Computed values

With r2SCAN, we obtain for the $\mathrm{Li_{i}}$ defect in c-indium sesquioxide a Bader charge on Li for defect charge state q = +1 of 0.87 e.
With r2SCAN, we obtain for the $\mathrm{Li_{Zr}}$ defect in polar orthorhombic zirconium oxide (remark: this charge state isn't settled) a Bader charge on Li for defect charge state q = +2 of 0.90 e.
With r2SCAN, we obtain for the $\mathrm{Li_{i}}$ defect in α-trisilicon tetranitride (remark: may be far off, from a poor partition) a Bader charge on Li for defect charge state q = +1 of 0.91 e.
Calculations on the $\mathrm{Li_{Ca}}$ defect in fluorite calcium difluoride with r2SCAN yield a Bader charge on Li for defect charge state q = +1 of 0.93 e, a Bader charge on Li for defect charge state q = 0 of 0.94 e and a Bader charge on Li for defect charge state q = -1 of 0.93 e.
Calculations on substrate-free 1L-InSe with one adsorbed Li atom with HSE06 (remark: such sites, shapes and spins missed their lab check) yield a net atomic charge of Li from Bader analysis, charge state -1 of 0.88 e.
With r2SCAN, we obtain for the $\mathrm{Li_{C}}$ defect in 4H-carborundum (on the 2a site with 4 Si neighbours at a mean 1.89 Å) a Bader charge on Li for defect charge state q = +3 of 0.81 e, a Bader charge on Li for defect charge state q = +2 of 0.81 e, a Bader charge on Li for defect charge state q = 0 of 0.81 e and a Bader charge on Li for defect charge state q = -1 of 0.82 e.
With r2SCAN, we obtain for the $\mathrm{Li_{Al}}$ defect in CuAu-ordered Ga$_{0.5}$Al$_{0.5}$As (an ordered alloy) a Bader charge on Li for defect charge state q = 0 of 0.85 e, a Bader charge on Li for defect charge state q = -1 of 0.85 e and a Bader charge on Li for defect charge state q = -2 of 0.85 e.
With r²SCAN+rVV10, we obtain for the $\mathrm{Li_{B}}$ defect in hexagonal boron nitride a Bader charge on Li for defect charge state q = 0 of 0.88 e, a Bader charge on Li for defect charge state q = -1 of 0.86 e and a Bader charge on Li for defect charge state q = -2 of 0.85 e.
With r2SCAN, we obtain for the $\mathrm{Li_{Ti}}$ defect in rutile (titania) (remark: this charge state isn't settled) a Bader charge on Li for defect charge state q = +1 of 0.90 e, a Bader charge on Li for defect charge state q = 0 of 0.90 e and a Bader charge on Li for defect charge state q = -3 of 0.90 e.
Calculations on a top Li atom (originally bonded to 5 F) carrying 2 CO on (100) facet of LiF (1.18 nm² cell) with r²SCAN+rVV10 (remark: a state may be metastable) yield a Li Bader charge of 0.90 e, a combined Bader charge of the ligands of -0.01 e, an outward shift of the Li atom of 1.61 Å, a length of the shortest bond between Li and a surface atom of 1.79 Å and a number of surface atoms still bonded to the Li atom of 2.
Calculations on the $\mathrm{Li_{Si}}$ defect in sinoite (disilicon dinitride oxide) with r2SCAN yield a Bader charge on Li for defect charge state q = +3 of 0.91 e, a Bader charge on Li for defect charge state q = +1 of 0.91 e, a Bader charge on Li for defect charge state q = 0 of 0.87 e, a Bader charge on Li for defect charge state q = -1 of 0.87 e and a Bader charge on Li for defect charge state q = -3 of 0.87 e.
Calculations on the $\mathrm{Li_{Mo}}$ defect in molybdenite (molybdenum(IV) sulfide) (P6$_{3}$/mmc) with r²SCAN+rVV10 yield a Bader charge on Li for defect charge state q = 0 of 0.88 e, a Bader charge on Li for defect charge state q = -1 of 0.88 e, a Bader charge on Li for defect charge state q = -2 of 0.88 e and a Bader charge on Li for defect charge state q = -3 of 0.88 e.